Simulation summary

MgSnFeF₆ [C2] was studied in r2SCAN meta-GGA, where its atomic volume equals 14.1 Å³ per atom. Y₂Rh₂Zn [C2/c] was studied in MACE-MPA-0 (machine-learned potential), where its atomic volume equals 20.3 Å³ per atom.